Crystal	System	Method	B-C distance (forming bond) [Å]	B-C Mayer bond order (forming bond)
the transition state of the gas-phase ligand exchange SiHCl(CH3)2 + BH3 → SiH2ClCH3 + BH2CH3	singlet path	ωB97X-D3(BJ)	1.70	0.80